First-principles data

Task: estimate the r2SCAN result for WAlGe (Fdd2).
Answer: unscreened Drude plasma energy 3.55 eV, minimum unscreened ħω_p over polarizations 3.39 eV, lowest plasmon excitation energy 20.61 eV, solar absorptance α$_{s}$ (opaque) 55 %, light transmittance τ$_{v}$ of a 10 nm layer 23 % and energy width ΔE of the hyperbolic window 0.00 eV

Task: estimate the r2SCAN+rVV10 result for C18H32CdN6O8 (C2).
Answer: E$_{hull}$ 110 meV per atom, cohesion energy 4.52 eV per atom and density ρ 1.59 g cm⁻³

Q: What does r2SCAN give for Rh$_{3}$Zn (Cmmm, #65)?
A: The Rh 4d projected DOS at the Fermi level (states/eV per Rh atom) is 1.01 and the Zn 3d projected DOS at the Fermi level (states/eV per Zn atom) is 0.015.

Task: estimate the r2SCAN result for Hf4Mn3Ni (P2/m).
Answer: average Bader volume of Hf 16.5 Å³, average Bader volume of Mn 17.9 Å³ and average Bader volume of Ni 18.7 Å³

Task: estimate the r2SCAN result for the Mössbauer signal from 155Gd nuclei in GdCrRuO$_{6}$ (Cc, #9).
Answer: Gd Mössbauer isomer shift with respect to a source in SmPd$_{3}$ 0.54 mm/s, Gd quadrupole interaction eQV_zz -3.33 mm/s and V$_{zz}$ at the Gd nucleus -7.56 ×10²¹ V/m²

Task: estimate the r2SCAN result for PtAl3 (Cmcm).
Answer: maximum ρλ over the transport axes 19.7 ×10⁻¹⁶ Ω m²

Task: estimate the r2SCAN+rVV10 result for La6Bi2AsSe3 (C2/m).
Answer: plasma frequency ω$_{p}$ 2.89 eV, rms Fermi velocity ⟨v_F²⟩^(1/2) 4.90 ×10⁵ m/s, ρ$_{0}$ × λ 30.4 ×10⁻¹⁶ Ω m², lowest Drude plasma frequency 2.53 eV, Drude plasma energy (maximum over directions) 3.27 eV and ρ$_{0λ}$ along the best axis 24.8 ×10⁻¹⁶ Ω m²

Q: What does HSE06 give for Nb(PF$_{6}$)F$_{4}$ (P$\bar{1}$, #2)?
A: The theoretical E$_{gap}$ is 6.8 eV.

Task: estimate the r2SCAN result for La$_{5}$Rh$_{3}$Ga$_{2}$ (I2$_{1}$3, #199).
Answer: number of 4s electrons per gallium atom in filled states 1.2, centroid of the occupied Ga 4s PDOS (E$_{F}$ = 0) -6.45 eV, number of 4p electrons per gallium atom in filled states 2.1 and centroid of the occupied Ga 4p PDOS (E$_{F}$ = 0) -2.12 eV

Task: estimate the r2SCAN+U result for AmGe$_{2}$VO$_{7}$ (C2, #5).
Answer: J$_{s}$ 0.66 T

Task: estimate the r2SCAN result for Mn$_{2}$Co$_{6}$C (Fm$\bar{3}$m, #225).
Answer: small-sphere absorption in water over the 400–700 nm range 11 μm²/μm³ and small-sphere absorption in water over the 700–1350 nm range 5.8 μm²/μm³

Q: What does r2SCAN give for LaCu$_{11}$Ga (C2/m, #12)?
A: The mean net atomic charge of La from Bader analysis is 1.53 e, the mean net atomic charge of Cu from Bader analysis is -0.14 e and the mean net atomic charge of Ga from Bader analysis is 0.04 e.

Q: What does r2SCAN give for Nb5IrPt4 (P4/mmm)?
A: The L* is 83, the CIELAB a* is -1, the yellowness (b*) is 5 and the C* value in CIELAB color space is 5.

Q: What does r2SCAN give for La3Ge2Cl (Immm)?
A: The imaginary part of the interband dielectric function at 3 eV is 10 and the imaginary part of the interband dielectric function at 5 eV is 7.5.

Task: estimate the r2SCAN result for SmScSi (I4/mmm, #139) (remark: 4f moments left out).
Answer: d ln μ/d ln V of the magnetic moment μ 0.12 and hydrostatic bulk modulus 74.4 GPa

Task: estimate the r2SCAN result for SrMgAu$_{2}$ (R$\bar{3}$m, #166).
Answer: theoretical energy gap including spin-orbit interaction 0.00 eV